Q: What does DFT-r2SCAN give for Y6GaS4 (Cmcm, #63)?
A: The average Bader charge of Y is 1.56 e, the average Bader charge of Ga is -2.26 e and the average Bader charge of S is -1.73 e.